Computed values

RbHoBr4 (space group C2/c, monoclinic) by r²SCAN+rVV10 (remark: 4f levels left out) → hull distance 56 meV atom⁻¹, volumetric mass density 3.61 g/cm³
CaIr5P2 (space group Immm, orthorhombic) by r2SCAN → average volume per atom 15.5 Å³ per atom
MgAu4Al (space group C2/m, monoclinic) by r2SCAN (remark: metallic, and in good metals electrons carry most of the heat) → Pugh ratio (K/G) 4.04, speed of longitudinal sound waves 3.48 km s⁻¹, v_t 1.50 km s⁻¹, Debye velocity 1.70 km s⁻¹, T_Debye 197 K, κ_min 0.55 W/(m K)
Rb3Mg2PuBr9 (space group P-3m1, trigonal) by r²SCAN+rVV10 → Pu-projected spin moment magnitude from a calculation with spin-orbit coupling 5.29 μB, total spin moment (SOC included) 5.81 μB per formula unit